The Zn_{Pd} defect (site 2 of 3) in Zr3Pd4 (R-3) (1/16 substitution) was studied in PBEsol, where its ΔE_sub equals 0.9 eV.
Within MACE-MPA-0 (machine-learned potential), V substituting for Mo (site 1 of 2) in Mo2SnS6 (P3m1) (1 in 8) (remark: doubtful: it includes the strain energy of another functional's geometry) is found to have a ΔE_sub of 0.2 eV.
The Se_{P} defect in LaPd5P (P4/mmm) (1/4 substitution) was studied in PBEsol, where its ΔE_sub equals 1.2 eV.
S substituting for O (site 2 of 4) in InCuGa2O4 (P-1) (1 in 16) was studied in HSE06, where its ΔE_sub equals 1.9 eV.
Within r2SCAN+SOC, the Mg_{In} defect in ZrIn6 (Fm-3m) (1/24 substitution) (remark: doubtful: it includes the strain energy of another functional's geometry) is found to have a ΔE_sub of -0.4 eV.
The Cr_{Co} defect in CoPtF6 (R-3) (1/4 substitution) was studied in r²SCAN, where its ΔE_sub equals -2.1 eV.
Within HSE06, I substituting for S (site 1 of 4) in 8H-ZnS (P63mc) (1 in 32) (remark: doubtful: it includes the strain energy of another functional's geometry) is found to have a ΔE_sub of 3.0 eV.
Within SevenNet-0 (machine-learned potential), the Br_{O} defect (next to 2 Si) in Bi2Si3O9 (P6_3/m) (1/18 substitution) is found to have a ΔE_sub of 4.4 eV.
The Na_{Mg} defect (site 1 of 3) in Mg3CdZn2S6 (Cm) (1/9 substitution) was studied in PET-OMat-S (machine-learned potential), where its ΔE_sub equals 1.7 eV.
Within r²SCAN, La substituting for Sc in ScTaAl4 (F-43m) (1 in 4) is found to have a ΔE_sub of 1.5 eV.
The Ag_{Ir} defect (11-fold site) in Sc2Hf2Ir3 (R-3m) (1/21 substitution) was studied in LDA (remark: doubtful: it includes the strain energy of another functional's geometry), where its ΔE_sub equals 2.6 eV.
The Ru_{Ir} defect in Mg3ZrIr4 (P4/mmm) (1/16 substitution) was studied in PBEsol, where its ΔE_sub equals 1.1 eV.